First-principles data

compound & system & theory & remark & result \\
\hline
amorphous In-Zn-O with In:Zn = 5:1 & Zn atom (bonded to 5 O at 2.01 to 2.19 Å), defect-free, quenched sample 5 & LAK on r2SCAN geometries & such values missed their lab check; a learned potential made the glass & nuclear quadrupole coupling constant C_Q of ⁶⁷Zn -9.2 MHz \\
In-Ga-Zn oxide (amorphous, 5:1:6 metal atomic ratio) & Zn atom (bonded to 4 O; 3.50 Å from the defect) at an O vacancy with one H 2.5 Å away (charge -1; as H on metal; the missing O was bonded to 2 In and 2 Zn; the metals nearest to the vacant site are In at 1.6 Å, In at 1.9 Å, In at 2.5 Å, Zn at 2.5 Å and Zn at 2.8 Å) & r²SCAN & such values missed their lab check; a learned potential made the glass; it may ionize in a larger cell; metals trap two of the electrons, and in HSE06 such forms are almost never as stable as charge +1; includes a lasting rearrangement of the glass; the sign means little, as η is near 1 & nuclear quadrupole coupling constant C_Q of ⁶⁷Zn 10.4 MHz; η (EFG) 0.98 \\
amorphous Ga-Zn-O with Ga:Zn = 1:5 & Zn atom (with a share of the trapped electrons; neighbours O at 1.99, 2.01 and 2.09 Å; nearest metal Ga at 2.40 Å; 1.73 Å from the defect) at an O vacancy (charge 0; the missing O was bonded to 1 Ga and 3 Zn; nearest metals Ga at 1.4 Å, Zn at 1.7 Å, Zn at 2.0 Å, Zn at 2.3 Å and Zn at 3.4 Å) & r²SCAN & such values missed their lab check; a learned potential made the glass; the sign means little, as η is near 1 & nuclear quadrupole coupling constant C_Q of ⁶⁷Zn -14.9 MHz; η (EFG) 0.97 \\
In-Ga-Zn oxide (amorphous, 2:1:3 metal atomic ratio) & Zn atom (bonded to 3 O; to 4 O without the defect; 2.11 Å from the defect) at an O vacancy (charge 0; the missing O was bonded to 2 In and 2 Zn; nearest metals In at 1.3 Å, Zn at 2.1 Å, In at 2.4 Å, Zn at 3.1 Å and Zn at 3.1 Å) & HSE06 on r2SCAN geometries & such values missed their lab check; a learned potential made the glass & nuclear quadrupole coupling constant C_Q of ⁶⁷Zn 14.7 MHz \\
amorphous In-Ga-Zn oxide (In:Ga:Zn = 10:1:1) & Zn atom (bonded to 4 O at 1.95 to 2.12 Å), defect-free, quenched sample 5 & LAK on r2SCAN geometries & such values missed their lab check; a learned potential made the glass & nuclear quadrupole coupling constant C_Q of ⁶⁷Zn -24.3 MHz \\
amorphous Ga-Zn oxide (Ga:Zn = 1:2) & Zn atom (bonded to 3 O; to 4 O without the defect; 2.20 Å from the defect) at an O vacancy (charge 0; the missing O was bonded to 1 Ga and 2 Zn; nearest metals Zn at 1.3 Å, Ga at 1.6 Å, Zn at 2.2 Å, Zn at 3.4 Å and Ga at 3.4 Å) & HSE06 on r2SCAN geometries & such values missed their lab check; a learned potential made the glass & nuclear quadrupole coupling constant C_Q of ⁶⁷Zn 46.2 MHz \\
In-Ga-Zn oxide (amorphous, 2:1:2 metal atomic ratio) & Zn atom (bonded to 5 O at 1.98 to 2.49 Å), defect-free, quenched sample 6 & r2SCAN with semicore states & such values missed their lab check; a learned potential made the glass & nuclear quadrupole coupling constant C_Q of ⁶⁷Zn 27.6 MHz \\
amorphous In-Zn oxide (In:Zn = 1:2) & Zn atom (bonded to 5 O at 2.04 to 2.25 Å), defect-free, quenched sample 7 & r2SCAN with semicore states & such values missed their lab check; a learned potential made the glass & nuclear quadrupole coupling constant C_Q of ⁶⁷Zn 14.7 MHz \\
amorphous Ga-Zn-O with Ga:Zn = 1:1 & Zn atom (bonded to 4 O; 3.67 Å from the defect) at an O vacancy (charge +2; the missing O was bonded to 1 Ga and 3 Zn; nearest metals Ga at 2.1 Å, Zn at 2.2 Å, Zn at 2.3 Å, Zn at 2.4 Å and Zn at 3.7 Å) & HSE06 on r2SCAN geometries & such values missed their lab check; a learned potential made the glass & nuclear quadrupole coupling constant C_Q of ⁶⁷Zn 32.9 MHz \\
amorphous Ga-Zn-O with Ga:Zn = 5:1 & Zn atom (neighbours O at 1.92, 1.92 and 1.96 Å; H at 1.62 Å; nearest metal Ga at 2.85 Å; 1.62 Å from the defect) at interstitial H (charge -1; as H on metal; nearest metals Zn at 1.6 Å, Ga at 1.8 Å, Ga at 2.7 Å, Ga at 2.8 Å and Ga at 2.8 Å) & HSE06 on r2SCAN geometries & such values missed their lab check; a learned potential made the glass; usually not the lowest form at this charge; the sign means little, as η is near 1 & nuclear quadrupole coupling constant C_Q of ⁶⁷Zn -9.4 MHz; η (EFG) 0.84 \\
amorphous In-Zn oxide (In:Zn = 1:3) & Zn atom (bonded to 4 O; 3.98 Å from the defect) at interstitial H (charge +1; as a hydroxyl; nearest metals Zn at 2.3 Å, Zn at 2.4 Å, In at 2.6 Å, In at 2.8 Å and In at 2.9 Å) & r²SCAN & such values missed their lab check; a learned potential made the glass & nuclear quadrupole coupling constant C_Q of ⁶⁷Zn 23.9 MHz; η (EFG) 0.64 \\
low-density amorphous InGaZnO$_{4}$ (4.75 g/cm³) & Zn atom (bonded to 4 O; 3.14 Å from the defect) at an O vacancy (charge 0; the missing O was bonded to 2 In and 1 Ga; nearest metals Ga at 1.4 Å, In at 2.0 Å, In at 2.0 Å, Ga at 3.1 Å and Zn at 3.1 Å) & HSE06 on r2SCAN geometries & such values missed their lab check; a learned potential made the glass & nuclear quadrupole coupling constant C_Q of ⁶⁷Zn 26.7 MHz \\